First-principles data

| compound | space group | functional | DOS within ~0.2 eV of EF [states/eV per atom] |
|---|---|---|---|
| Mg₄ZnGa | P4/mmm, #123 | rMS-RPBEl | 0.376 |